DFT results

| Formula | Space group | System | Method | Remark | Result |
|---|---|---|---|---|---|
| Mg4HfSnO8 | F-43m | neutral Li interstitial, 28-atom cell | DFT-PBEsol | doubtful | net spin moment of the cell 0.109 μB; largest spin moment on one atom 0.015 μB |
| SmTaO4 | P2/c | Ti substituting for Ta, 1 in 4 | DFT-PBEsol | - | net spin moment of the cell 19 μB; largest spin moment on one atom 4.858 μB |
| Co5NiSe8 | No. 119 | neutral selenium vacancy (next to 4 Co), simulation box of 28 atoms | DFT-r2SCAN | doubtful: the cells may be in different spin or electronic states, so their differences needn't come from the stated change | net spin moment of the cell 3.909 μB |
| NiSe2O5 | C2/c | Fe substituting for Ni, 1 in 4 | DFT-r2SCAN | - | net spin moment of the cell 2 μB; largest spin moment on one atom 3.561 μB |
| wurtzite gallium arsenide | - | titanium substitutional on gallium, on 1 of 24 sublattice sites | DFT-r2SCAN | - | net spin moment of the cell 1 μB; largest spin moment on one atom 0.809 μB |
| Fr2LaAgBr6 | No. 225 | sulfur substitutional on bromine, on 1 of 18 sublattice sites | DFT-r2SCAN | - | net spin moment of the cell 1 μB; largest spin moment on one atom 0.314 μB |
| Ca2CrNbO6 | No. 14 | neutral antisite niobium on the calcium sublattice, simulation box of 40 atoms | DFT-r2SCAN | not the ground state | net spin moment of the cell 13 μB; largest spin moment on one atom 2.519 μB |
| C40 chromium disilicide | - | vanadium substitutional on silicon, on 1 of 18 sublattice sites | DFT-PBEsol | doubtful | net spin moment of the cell 0.437 μB; largest spin moment on one atom 0.234 μB |